Computed values

OH-terminated amorphous Al2O3 (7.2 OH nm⁻²), surface O atom (bonded to 3 Al; accepting an H bond from O; 2.9 Å below the adsorbate-free surface's top heavy atom) beside intact adsorbed BCl3, θ = 0.90 nm⁻² by PBEsol ΔSCF on r2SCAN+rVV10 geometries (remark: its lab check passed, but had no case like this; one small patch, and a learned potential made the glass; the surface is metastable, as it has a lower form; a bond of the surface opens) -> O 1s XPS peak position on a binding-energy scale zeroed at the adsorbate-free surface's vacuum level and calibrated with one measured line 535.96 eV, EB(O 1s) − EB(substrate O 1s) -0.08 eV
(101) face of alpha-cristobalite SiO2 carrying 4.9 hydroxyls per square nanometre as single silanols, O atom (in C6H17HfN2O2; bonded to H, O and Hf; donating an H bond to O) of the adsorbed product of the step O-Hf(NEtMe)3* + H2O2 → O-Hf(NEtMe)2(OOH)* + HNEtMe (earlier: Hf(NEtMe)4 binds at O-H and loses NEtMe as HNEtMe), θ = 0.61 nm⁻² by r2SCAN ΔSCF on r2SCAN+rVV10 geometries (remark: its lab check passed, but had no case like this; the product may have lower forms; less sure, as electrons probably drifted into a level that the hole pulls down) -> O 1s XPS peak position on a binding-energy scale zeroed at the adsorbate-free surface's vacuum level and calibrated with one measured line 538.98 eV, EB(O 1s) − EB(substrate O 1s) 1.01 eV, final-state relaxation term in BE(O 1s) − BE(substrate O 1s) -0.53 eV